Within r2SCAN+rVV10, an antiparallel bilayer of PtSe2 midway between AbC AcB and AbC BaC stacking (at +2% biaxial strain, sites lettered from the bottom, anions in capitals) (remark: not checked against measurements) is found to have an energy relative to AbC AcB stacking of 28.46 meV per unit cell and an interlayer spacing between the facing atomic planes of 3.044 Å.
Within RPBE//rev-vdW-DF2, a (111)-oriented surface of TiSi in Pnma, no. 62 (outer planes as cut: Ti/Si/Ti/Ti at depths of 0.0/0.1/0.4/0.7 Å, axes: 6.5 × 3.6 × 5.0 Å) (remark: not checked against measurements) is found to have a work function of 3.75 eV.
the gas-phase dissociative electron attachment e⁻ + Hf(NH2)(NMe2)2 → Hf(NH2)(NMe2)⁻ + NMe2 was studied in B2GP-PLYP-D3(BJ)//ωB97X-D3(BJ) (remark: not checked against measurements), where its thermochemical threshold energy at 0 K equals 3.80 eV.
Within ωB97M-V//ωB97X-D3(BJ), gaseous MoO(NMe2) (name: (dimethylamido)oxomolybdenum) is found to have a Mo 5s share of the orbital emptied by vertical ionization of 45 %, a Mo 4d share of the orbital emptied by vertical ionization of 30 %, a O 2p share of the orbital emptied by vertical ionization of 14 %, a share of the orbital emptied by vertical ionization that lies outside the free atoms' occupied shells of 9 % and a root-mean-square radius of the orbital emptied by vertical ionization of 1.7 Å.
Within r2SCAN+rVV10, wurtzite-type Ga0.75Sc0.25N with gadolinium substituted on 16.7% of the cation sites (fully relaxed, one Ga28Sc12Gd8N48 SQS, uniform switching through the layered hexagonal (P6_3/mmc) structure) (remark: 4f levels left out) is found to have a volume per cation site (at the transition state) of 25.36 Å³, a c/a ratio (at the transition state) of 1.325 and a calculated band gap (at the transition state) of 1.61 eV.
Within RPBE on rescaled r2SCAN geometries, a free-standing 0.96 nm diameter [0001] nanowire of MoP in P-6m2, no. 187 (16 atoms per unit cell, composition Mo8P8) (remark: this method missed its lab check on elements' work functions) is found to have a work function of 4.33 eV.
Ni(CO)4* on Al/Ni-terminated NiAl(110) precovered with 12.8 Al*/nm² (cell cross-section 0.94 nm^2) was studied in rev-vdW-DF2 (remark: this method missed its lab check on clean surfaces; the surface itself rearranges; an adsorbed state may be short-lived; it binds differently on the clean surface), where its change in adsorption energy from the clean surface (positive if weaker) equals -0.26 eV.
Within ωB97X-D3(BJ), gaseous HfCl4(C2H4)⁺ (doublet, in loosely held pieces, cation of: tetrachloro(ethylene)hafnium) (remark: DFT may falsely share the charge between the ion's pieces) is found to have a zero-point energy of 1.562 eV.
Within B3LYP-D4/C-PCM with no outer waters, the water-solvated [FeCl2(H2O)4] complex (high-spin octahedral, S = 2) is found to have a O-H bond length of the most positive H of 0.971 Å, a zero-point energy of 258.3 kJ/mol and a coordination number of Fe of 6.
CN-precovered Rh(111) (2.0 CN per nm²) with adsorbed CH (cell cross-section 1.01 nm^2) was studied in r2SCAN+rVV10//rev-vdW-DF2 (remark: the same calculation in rev-vdW-DF2 missed its lab check on clean surfaces; the slab's lower magnetic state isn't used), where its formation energy (against CH4(g) and H2(g)) equals 0.64 eV and its change in adsorption energy from the clean surface (positive if weaker) equals 0.04 eV.
gaseous ZnH(NMe2) (name: (dimethylamido)hydridozinc) was studied in ωB97M-V//ωB97X-D3(BJ) (remark: the ion is at best metastable), where its Zn 4s share of the extra electron's orbital in the relaxed anion equals 36 %, its H 1s share of the extra electron's orbital in the relaxed anion equals 17 %, its share of the extra electron's orbital in the relaxed anion that lies outside the free atoms' occupied shells equals 39 % and its root-mean-square radius of the extra electron's orbital in the relaxed anion equals 2.3 Å.
TiBr4 adsorbed on clean (0001) facet of Ru (simulation cell cross-section 1.01 nm²) was studied in r2SCAN+rVV10 (remark: the adsorbed molecule has a nearly broken bond), where its molecular adsorption energy (negative if bound) equals -4.45 eV.
Within HSE06 ΔSCF on r2SCAN+rVV10 geometries, a surface O atom (bonded to 3 Zr, and to W of the adsorbate; 0.5 Å below the adsorbate-free surface's top heavy atom) beside reacted WF6 (split into F5W (on O and Zr) and F (on Zr)) on bare monoclinic ZrO2(-111) (coverage 0.75 per nm²) (remark: its lab check passed, but had no case like this; other products may be lower) is found to have a core-level O 1s binding energy (from the vacuum level of the adsorbate-free surface, calibrated to one measured line) of 535.84 eV and a core-level O 1s binding-energy shift (relative to the substrate's own line) of 0.66 eV.
Ni in Fm-3m (in tension along [110], other stresses relaxed) was studied in DFT (PBEsol), where its magnetic moment (per 1-atom cell, at 0% tensile strain) equals 0.62 μB, its magnetic moment (per 1-atom cell, at 1% tensile strain) equals 0.62 μB, its magnetic moment (per 1-atom cell, at 2.5% tensile strain) equals 0.62 μB, its magnetic moment (per 1-atom cell, at 5% tensile strain) equals 0.62 μB, its magnetic moment (per 1-atom cell, at 6.2% tensile strain) equals 0.62 μB and its magnetic moment (per 1-atom cell, at 7.5% tensile strain) equals 0.62 μB.
Within r2SCAN-D4//ωB97X-D3(BJ), the gas-phase dissociative electron attachment e⁻ + AsEt3 → AsEt2⁻ + C2H5 (remark: not checked against measurements) is found to have a thermochemical threshold energy at 0 K of 1.64 eV.
An O atom (neighbours In at 2.06 Å (which has 6 O), In at 2.15 Å (5 O), In at 2.19 Å (5 O)) in amorphous In-Ga-Zn oxide (In:Ga:Zn = 3:1:1) (defect-free, quenched sample 2, 1 eV broadening, energy scale calibrated to ZnO's measured peak) was studied in r2SCAN with half a core hole (remark: not checked against measurements; a learned potential made the glass), where its peak cross-section of the O K-edge absorption (1st of 2 peaks) equals 1.26 Mb and its peak cross-section of the O K-edge absorption (2nd of 2 peaks) equals 1.00 Mb.